First-principles data

Crystal; System; Functional; Remark; Mean NN distance dNN of Re [angstrom]; Shortest Re nearest-neighbor distance [angstrom]; Longest Re nearest-neighbor bond length [angstrom]; Re offset from the regular lattice position [angstrom]; Magnetic moment per dopant atom [μB]; Average bond length of the replaced host atom before doping [angstrom]
2H-MoTe2 (P63/mmc) with 12.5% of the Mo atoms replaced by Re (1.6×10²¹ cm⁻³); bulk layered crystal, periodic array of neutral dopants, at the undoped r2SCAN+rVV10 lattice, site symmetry mm2; r2SCAN+rVV10; "not checked against measurements; another form is close in energy, and other methods may prefer it"; 2.700; 2.662; 2.719; 0.23; 0.99; 2.722